DFT results

## tetragonal intermetallic Zr₃Pd₅ (space group #123), neutral Pd vacancy defect (site 1 of 3), 32-atom cell
DFT-PBEsol results
near-Fermi-level density of states (DOS, window half-width ≈ 0.4 eV): 0.613 states/eV per atom